Calculated properties

Task: estimate the r²SCAN result for an O atom (bonded to 2 Ga and 1 Zn; 2.91 Å from the defect) at interstitial H (charge -1; as H on metal; nearest metals Ga at 1.6 Å, Ga at 2.6 Å, In at 2.7 Å, Zn at 2.9 Å and Ga at 3.0 Å) in InGaZnO4 in the amorphous phase (remark: such values missed their lab check; a learned potential made the glass; usually not the lowest form at this charge).
Answer: C_Q(¹⁷O) 5.16 MHz and quadrupolar asymmetry parameter η_Q 0.46